Calculated properties

[transition-state theory on r2SCAN+rVV10] clean W(110), AlCl3 adsorbed on a full inhibitor layer of butanethiol (bound by BuSH → C4H9* + S* + ½ H2; 2.7 per nm²), 1.48 nm² cell (remark: not checked against measurements; the inhibitors move aside, over an unknown barrier; with estimated vibrations): Arrhenius Ea for molecular desorption at 250 °C = 1.75 eV, log10 of the attempt frequency for molecular desorption in s⁻¹ at 250 °C = 16.7, log10[k_des,mol (s⁻¹)] at 150 °C = -4.1, log10[k_des,mol (s⁻¹)] at 250 °C = -0.1, log10[k_des,mol (s⁻¹)] at 350 °C = 2.6